Calculated properties

## cubic strontium titanate (space group #221), rhenium-for-titanium substitution (Re_Ti)
G0W0@r2SCAN + r2SCAN relaxation energies results
remark: spin-orbit coupling matters here, and is left out; less sure for a partly filled d or f shell; a charge may not be stable; the host's gap is unsure; not converged with the cell's size; not checked against measurements
ε(+3/+2) − Ev: 2.00 eV

## C-type O₃Sc₂, sodium-for-scandium substitution, on the 8a site with 6 O neighbours at a mean 2.12 Å
DD-RSH-CAM results
remark: a charge may not be stable; the host's gap may be too wide
acceptor ionization energy (0/-1): 2.05 eV
Ec − ε(0/-1): 5.22 eV
ε(-1/-2) − Ev: 2.12 eV
Ec − ε(-1/-2): 5.16 eV

## rhombohedral bismuth selenide, copper-for-bismuth substitution (Cu_Bi)
DD-RSH-CAM results
remark: spin-orbit coupling matters here, and is left out; less sure for a partly filled d or f shell; this method missed its lab check
ε(-1/-2) − Ev: 0.42 eV
Ec − ε(-1/-2): 0.33 eV

## hafnon (hafnium silicate), beryllium-for-hafnium substitution (Be_Hf)
HSE06 results
remark: the host's gap may be too narrow
ε(+2/0) − Ev: 1.12 eV
Ec − ε(+2/0): 6.13 eV
ε(0/-2) − Ev: 1.56 eV
Ec − ε(0/-2): 5.68 eV

## amorphous La2Si2O7 with one added Rh atom, energetically preferred site of each cell, arithmetic mean over cells
r2SCAN+rVV10 on r2SCAN geometries results
remark: not checked against measurements; a learned potential made the glass
ε(+3/+2) − Ev: 1.29 eV
ε(+2/+1) − Ev: 1.74 eV
ε(+1/0) − Ev: 2.83 eV
acceptor ionization energy (0/-1): 3.13 eV

## zircon-type ZrSiO4, zirconium-site vacancy (V_Zr), net spin moment: 0 μB for charge 0, 1 μB for charge -1, metastable defect configuration for charge -1
HSE06 results
remark: one charge is never the lowest (negative U)
acceptor ionization energy (0/-1): 2.16 eV
Ec − ε(0/-1): 4.30 eV

## single Au atom adsorbed on a free-standing 2H-WSe2 monolayer at +2% biaxial strain
rev-vdW-DF2 results
remark: its spin or shape changed in this method; such values missed their lab check
ε(+1/0) − Ev: -0.01 eV
donor ionization energy (+1/0): 1.37 eV
position of the +1/0 defect transition level relative to E_vac: -5.41 eV
acceptor ionization energy (0/-1): 1.18 eV
Ec − ε(0/-1): 0.18 eV
position of the 0/-1 defect transition level relative to E_vac: -4.22 eV

## ordered Mg0.25Zn0.75Se (space group #215), erbium-for-magnesium substitution (Er_Mg), ordered phase of the alloy
HSE06 + a hydrogenic model with r2SCAN's band mass results
remark: the host's gap may be too narrow; this method missed its lab check; 4f levels left out
ε(+1/0) − Ev: 2.61 eV
donor ionization energy (+1/0): 0.03 eV

## ceria (CeO2) (space group #225), phosphorus interstitial defect (P_i)
r2SCAN with HSE06 band edges results
remark: a lower state may be missing; r2SCAN misplaces the host's 4f levels; an unsure finite-size correction; the host's gap may be too narrow
ε(+5/+1) − Ev: 2.74 eV
Ec − ε(+5/+1): 0.89 eV

## zinc-blende gallium arsenide, oxygen–vacancy defect pair (O_As–V_As), net spin moment: 1 μB for charge -1, 0 μB for charge -2, metastable defect configuration for charge -1
HISS results
remark: one charge is never the lowest (negative U); the same atoms are lower as another defect; this method missed its lab check
ε(-1/-2) − Ev: 1.30 eV
Ec − ε(-1/-2): 0.43 eV

## α-Al2O3 (space group R-3c), Te on O's site, net spin 1 μB at charge +3 and 0 μB at charge +2, in a metastable form at charge +3
HSE06 results
remark: one charge is never the lowest (negative U)
ε(+3/+2) − Ev: 2.11 eV
Ec − ε(+3/+2): 6.00 eV

## rutile (titanium dioxide), ruthenium-for-titanium substitution (Ru_Ti), net spin moment: 1 μB for charge +3, 2 μB for charge +2
HSE06 results
remark: depends on the cell's size; the host itself traps this carrier about as well
ε(+3/+2) − Ev: 0.41 eV
Ec − ε(+3/+2): 3.01 eV

## ordered Mg0.5Zn0.5Se (space group #115), cobalt-for-zinc substitution (Co_Zn), ordered phase of the alloy
HSE06 results
remark: less sure for a partly filled d or f shell; a charge may not be stable; the host's gap may be too narrow; this method missed its lab check
acceptor ionization energy (0/-1): 2.90 eV
Ec − ε(0/-1): 0.04 eV

## ordered AlSb0.75As0.25 (space group #215), Bi dopant on an Al site, an ordered alloy
G0W0@r2SCAN + r2SCAN+rVV10 relaxation energies results
remark: spin-orbit coupling matters here, and is left out; not converged with the cell's size; not checked against measurements
ε(+1/0) − Ev: 0.66 eV

## HfZrO4 (space group Pc), Sc on Hf's site next to a vacancy of O, an ordered alloy, in its lowest form at each charge
r2SCAN results
remark: not checked against measurements
ε(+1/0) − Ev: 3.25 eV
∂(ε(+1/0) − E_VBM)/∂P: -6 meV/GPa
pressure dependence of the (+1/0) level depth below EC, d(EC − ET)/dP: 19 meV/GPa

## an extra Mo atom in amorphous ZrSiO4, mean over cells' lowest sites
r2SCAN+rVV10 on r2SCAN geometries results
remark: not checked against measurements; a learned potential made the glass
ε(+5/+4) − Ev: 1.61 eV
ε(+4/+3) − Ev: 2.01 eV
ε(+3/+2) − Ev: 2.07 eV
ε(+2/+1) − Ev: 3.22 eV
ε(+1/0) − Ev: 3.37 eV

## an extra Au atom in organosilicate glass (SiCOH) with CH2 as a quarter of its bridges, mean over cells' lowest sites
PBEsol on r2SCAN geometries results
remark: not checked against measurements; the glass is a bond-switching model; inside a band
ε(+3/+1) − Ev: -0.49 eV

## monoclinic HfO2 (space group P21/c), Mg on Hf's site next to Ti on Hf's site, net spin 0 μB at charge 0 and 1 μB at charge -1, in a metastable form at charge 0
DD-r2SCAN results
remark: may be a broken-symmetry spin state; one charge is never the lowest (negative U)
acceptor ionization energy (0/-1): 1.08 eV
Ec − ε(0/-1): 5.50 eV

## amorphous TeO2 with one added Mo atom, energetically preferred site of each cell, arithmetic mean over cells
PBEsol on r2SCAN geometries results
remark: not checked against measurements; a learned potential made the glass
ε(+6/+4) − Ev: 1.11 eV

## 2H-molybdenum diselenide, gadolinium-for-molybdenum substitution (Gd_Mo)
HSE06 results
remark: the carriers may be the host's own; not checked against measurements; 4f levels left out
acceptor ionization energy (0/-1): 0.29 eV
Ec − ε(0/-1): 1.13 eV
ε(-1/-2) − Ev: 0.75 eV
Ec − ε(-1/-2): 0.66 eV

## ordered Ga0.125Al0.875N (space group #8), platinum-for-gallium substitution (Pt_Ga), ordered phase of the alloy
r2SCAN with HSE06 band edges results
remark: spin-orbit coupling matters here, and is left out; less sure for a partly filled d or f shell; the host's gap may be too narrow
ε(+2/+1) − Ev: 0.78 eV
Ec − ε(+2/+1): 4.45 eV
ε(+1/0) − Ev: 1.71 eV
donor ionization energy (+1/0): 3.52 eV
acceptor ionization energy (0/-1): 2.99 eV
Ec − ε(0/-1): 2.24 eV

## an adatom of Au on free-standing monolayer BiOCl
HSE06 results
remark: the defect holds the carrier little better than the perfect sheet does; such values missed their lab check
ε(+2/+1) − Ev: -0.11 eV
Ec − ε(+2/+1): 3.88 eV
position of the +2/+1 defect transition level relative to E_vac: -8.28 eV

## ordered AlSb0.5As0.5 (space group #115), nitrogen interstitial defect (N_i), ordered phase of the alloy
HSE06 results
remark: a lower state may be missing; spin-orbit coupling matters here, and is left out; this method missed its lab check
ε(+1/0) − Ev: 0.35 eV
donor ionization energy (+1/0): 0.99 eV
ε(0/-2) − Ev: 0.97 eV
Ec − ε(0/-2): 0.37 eV
ε(-2/-3) − Ev: 0.99 eV
Ec − ε(-2/-3): 0.35 eV

## adjacent Nb_W–P_S complex in free-standing monolayer 2H-WS2
dielectric-dependent range-separated hybrid r2SCAN results
remark: such values missed their lab check
acceptor ionization energy (0/-1): 0.99 eV
Ec − ε(0/-1): 1.94 eV
position of the 0/-1 defect transition level relative to E_vac: -5.45 eV
ε(-1/-2) − Ev: 2.19 eV
Ec − ε(-1/-2): 0.74 eV
position of the -1/-2 defect transition level relative to E_vac: -4.24 eV

## alpha-quartz silica (space group #154), carbon–vacancy defect pair (C_O–V_O), net spin moment: 1 μB for charge -1, 0 μB for charge -2
HSE06 results
ε(-1/-2) − Ev: 6.26 eV
Ec − ε(-1/-2): 1.56 eV

## α-AlF3 (space group #167), Bi dopant on an Al site
r2SCAN with HSE06 band edges results
remark: spin-orbit coupling matters here, and is left out; an unsure finite-size correction; a charge may not be stable; the host's gap may be too narrow
ε(-1/-2) − Ev: 9.41 eV
Ec − ε(-1/-2): 1.11 eV

## MgZn7Se8 (space group F-43m), Li on Zn's site, an ordered alloy, on the 4b site with 4 Se neighbours at a mean 2.47 Å
HSE06 + a hydrogenic model with r2SCAN's band mass results
remark: the host's gap may be too narrow; not checked against measurements
acceptor ionization energy (0/-1): 0.13 eV
Ec − ε(0/-1): 2.37 eV

## bixbyite Dy₂O₃, iron-for-dysprosium substitution, on the 8a site with 6 O neighbours at a mean 2.28 Å
r2SCAN with HSE06 band edges results
remark: less sure for a partly filled d or f shell; the host's gap may be too narrow; this method missed its lab check
ε(+2/+1) − Ev: 1.15 eV
Ec − ε(+2/+1): 4.31 eV
ε(+1/0) − Ev: 1.44 eV
donor ionization energy (+1/0): 4.01 eV
acceptor ionization energy (0/-1): 3.61 eV
Ec − ε(0/-1): 1.85 eV

## amorphous GeS2 with one added Co atom, energetically preferred site of each cell, arithmetic mean over cells
DD-PBE0 on r2SCAN geometries results
remark: not checked against measurements; a learned potential made the glass; the guest binds to a flaw of the glass in some cells; charge or spin leaves the guest in some cells; an electronic state is unsure; inside a band
ε(+3/+2) − Ev: -0.35 eV

## orthorhombic perovskite lead zirconate (space group #55), potassium-for-zirconium substitution (K_Zr)
r2SCAN with HSE06 band edges results
remark: the host's gap is unsure; the carriers probably lie mostly on the host's atoms
ε(+3/+1) − Ev: 0.66 eV
Ec − ε(+3/+1): 3.20 eV

## ordered In0.75Al0.25As (space group #215), tellurium-for-arsenic substitution (Te_As), ordered phase of the alloy
HSE06 + a hydrogenic model with r2SCAN's band mass results
remark: spin-orbit coupling matters here, and is left out; this method missed its lab check
ε(+1/0) − Ev: 1.04 eV
donor ionization energy (+1/0): 0.00 eV

## ordered GeSe0.75S0.25 (space group #2), titanium-for-germanium substitution (Ti_Ge), ordered alloy, Wyckoff 2i, site coordination 1 S + 2 Se, d_avg = 2.53 Å
HSE06 results
remark: less sure for a partly filled d or f shell; a charge may not be stable; this method missed its lab check
ε(0/-2) − Ev: 1.40 eV
Ec − ε(0/-2): 0.07 eV